{"formula": "La2AlSi", "sg": "Amm2", "case": "-3% biaxial strain in the (010) plane", "xc": "r2SCAN", "largest Al–ligand distance in the first coordination shell [Å]": 2.581, "lattice strain perpendicular to the (010) planes [%]": 2.430}